Simulation summary

formula, case, functional, remark, q_Bader(Hf) [e], sum of the Bader charges of the ligands [e], "Δz(Hf), outward positive [Å]", shortest bond distance from the Hf atom to the surface [Å], number of remaining Hf–surface bonds
HfOF₂ in amorphous form, "top Hf atom (originally bonded to 6 F) carrying 1 CO, 1.39 nm² cell", r²SCAN+rVV10, a state may be metastable; one site of one small amorphous model, 2.85, 0.05, -0.07, 2.04, 6
"fluorinated monoclinic HfO2(-111), with 18.3 F per nm²", "top Hf atom (originally bonded to 6 F; already out on the surface, 6.3 Å from its lattice site) carrying 2 C2H5 (the surface has 2 F fewer), in a rebuilt form of the surface, 1.31 nm² cell", r²SCAN+rVV10, "the surface has many rebuilt forms, and lower ones may exist; the surface is metastable, as it has a lower form", 2.57, -1.03, 0.07, 2.19, 3
(1̄11) facet of HfF₄, "top Hf atom (originally bonded to 6 F) carrying 3 hfac (the surface has 3 F fewer), 1.78 nm² cell", r²SCAN+rVV10, a state may be metastable, 2.91, -2.03, 0.00, 2.08, 4
chlorinated monoclinic HfO₂(1̄11) surface at a Cl coverage of 9.2 nm⁻², "top Hf atom (originally bonded to 4 O and 3 Cl) carrying 2 NH2 (the surface has 2 Cl fewer), 1.31 nm² cell", r²SCAN+rVV10, includes the strain of a crowded layer, 2.52, -1.17, 2.82, 2.31, 2